Compound	Symmetry	Case	Theory	Remark	Result
Cd3ZnSe2Te2	P3m1, #156	uniaxial strain ∥ [0001]: -4.5%	PBEsol	-	strain energy E_s 10.64 meV/atom; uniaxial stress (tension positive) -2.391 GPa
HgGaSn2O6	R3, #146	+3% (0001) biaxial strain, out-of-plane dimension fixed	CHGNet 0.3.0 (machine-learned potential)	-	strain energy E_s 17.13 meV/atom; mean biaxial stress (tension positive) 5.931 GPa
W5GeSi2	Ima2, #46	(100) plane strained biaxially by +2.4%	PET-MAD-S 1.6 (machine-learned potential)	-	strain energy E_s 25.23 meV/atom; mean biaxial stress (tension positive) 11.34 GPa
Sc2InN3	C2/m	+1.6% biaxial strain in the (001) plane	LDA	-	strain energy E_s 7.052 meV/atom; mean biaxial stress (tension positive) 6.450 GPa
SnBi2Te4	I-4m2	+1% uniaxial strain along [001], other dimensions held	rev-vdW-DF2	-	strain energy E_s 0.970 meV/atom; uniaxial stress (tension positive) 0.808 GPa
CaB2PtO6	R-3, #148	(10-10) plane strained biaxially by +1.5%	SevenNet-l3i5 (machine-learned potential)	-	strain energy E_s 2.844 meV/atom; mean biaxial stress (tension positive) 2.727 GPa
GeSi2	C2/c, #15	(001) plane strained biaxially by -2.4%	PET-OMAD-S (machine-learned potential)	-	strain energy E_s 14.46 meV/atom; mean biaxial stress (tension positive) -4.804 GPa
carobbiite (potassium fluoride)	-	(111) plane strained biaxially by +3.6%	PBEsol+D3(BJ)	-	strain energy E_s 7.665 meV/atom; mean biaxial stress (tension positive) 1.817 GPa
titanium dioxide-II	-	uniaxial strain ∥ [001]: -0.8%	GFN1-xTB (tight binding)	-	strain energy E_s 0.389 meV/atom; uniaxial stress (tension positive) -1.734 GPa
InAlN2	I-42d, #122	(001) plane strained biaxially by +2.4%	MACE-MPA-0+D3(BJ) (machine-learned potential)	-	strain energy E_s 7.155 meV/atom; mean biaxial stress (tension positive) 3.651 GPa
Au2ZnSnTe4	I-42m	+1.12% shear strain between [110] and [001]	PBEsol+D3	doubtful: it includes the strain energy of another functional's geometry	strain energy E_s 0.195 meV/atom
KAlTe2	I4/mcm, #140	(001) plane strained biaxially by -1%	MACE-MPA-0 (machine-learned potential)	-	strain energy E_s 0.709 meV/atom; mean biaxial stress (tension positive) -0.344 GPa
AlBN2	P3m1, #156	(0001) plane strained biaxially by -1.2%	PW91	doubtful: it includes the strain energy of another functional's geometry	strain energy E_s 4.106 meV/atom
V2NbN3	P-6, #174	+2.25% (0001) biaxial strain, out-of-plane dimension fixed	r2SCAN	-	strain energy E_s 22.17 meV/atom; mean biaxial stress (tension positive) 15.31 GPa
ScIn2GaO6	R3, #146	(10-10) plane strained biaxially by +3%	SevenNet-l3i5 (machine-learned potential)	-	strain energy E_s 16.00 meV/atom; mean biaxial stress (tension positive) 6.893 GPa
CdZn2Te3	C2221, #20	+2.25% (100) biaxial strain, out-of-plane dimension fixed	PET-OMAD-S+D3(BJ) (machine-learned potential)	-	strain energy E_s 9.562 meV/atom; mean biaxial stress (tension positive) 2.219 GPa
Li7SbO6	R3	+1.2% shear strain between [1-100] and [11-20]	PBEsol	-	strain energy E_s 0.208 meV/atom; shearing stress 0.610 GPa
MgZn2O3	Imm2, #44	uniaxial strain ∥ [001]: -1.2%	PBEsol	-	strain energy E_s 0.293 meV/atom; uniaxial stress (tension positive) -0.612 GPa
AlInGa2As4	P-4m2, #115	uniaxial strain ∥ [110]: -0.75%	PBEsol	-	strain energy E_s 0.296 meV/atom; uniaxial stress (tension positive) -0.495 GPa
wurtzite gallium phosphide	P63mc, #186	uniaxial strain ∥ [11-20]: -0.5%	SevenNet-0+D3(BJ) (machine-learned potential)	-	strain energy E_s 0.125 meV/atom; uniaxial stress (tension positive) -0.406 GPa
MgPbO2	-	2D sheet, +3% in-plane biaxial strain	PBEsol	-	strain energy E_s 17.83 meV/atom; mean normal membrane stress (tension positive) 2.405 N/m
BiSb3SeTe5	R3m, #160	shear strain of +0.75% between the [100] and [010] directions	PBE+D3(BJ)	-	strain energy E_s 0.167 meV/atom; shearing stress 0.226 GPa
Ba6GeN2Te	P-6m2	-0.5% biaxial strain in the (0001) plane	PBE	-	strain energy E_s 0.372 meV/atom; mean biaxial stress (tension positive) -0.321 GPa
tetragonal platinum(II) sulfide	-	(001) plane strained biaxially by +0.75%	r2SCAN	-	strain energy E_s 1.122 meV/atom; mean biaxial stress (tension positive) 1.283 GPa
In2PAs	P-4m2	+1% biaxial strain in the (001) plane	GFN1-xTB (tight binding)	-	strain energy E_s 0.974 meV/atom; mean biaxial stress (tension positive) 0.583 GPa
YSc2In2N5	R3m, #160	(0001) plane strained biaxially by -1%	PET-MAD-S 1.6 (machine-learned potential)	-	strain energy E_s 3.318 meV/atom; mean biaxial stress (tension positive) -4.338 GPa
GaAlP2	P-4m2, #115	uniaxial strain ∥ [100]: -1.5%	PBE+D3(BJ)	-	strain energy E_s 1.894 meV/atom; uniaxial stress (tension positive) -2.015 GPa
PbSnSbCl	R3m, #160	(0001) plane strained biaxially by +1%	PBEsol	-	strain energy E_s 1.016 meV/atom; mean biaxial stress (tension positive) 0.553 GPa
In3Al4P3As4	R3m	-0.8% uniaxial strain along [0001]	r2SCAN	-	strain energy E_s 0.617 meV/atom; uniaxial stress (tension positive) -1.026 GPa
TaPbS2	P63/mmc, #194	(0001) plane strained biaxially by -1.6%	PET-MAD-S 1.6 (machine-learned potential)	-	strain energy E_s 6.669 meV/atom; mean biaxial stress (tension positive) -3.095 GPa
D022 titanium trialuminide	I4/mmm, #139	+3% (001) biaxial strain, out-of-plane dimension fixed	EAM (force field)	doubtful: it relaxed to a cell whose proportions differ from the given one's by over 8%	strain energy E_s 21.72 meV/atom; mean biaxial stress (tension positive) 6.247 GPa
2H-tungsten diselenide	-	(0001) plane strained biaxially by -1.2%	GFN1-xTB (tight binding)	-	strain energy E_s 3.490 meV/atom; mean biaxial stress (tension positive) -2.539 GPa